DFT results

With r2SCAN+rVV10, we obtain for P21/c HfO<sub>2</sub> with 6.25% of the cations replaced by Sr, charge-balanced by O vacancies at 3.12% site concentration (epitaxial constraint: polar phase (001), biaxial strain -2%, orientation of lowest energy for this phase, 1 SQS, Hf<sub>30</sub>Sr<sub>2</sub>O<sub>62</sub>) a mean bond length of Sr of 2.392 Å.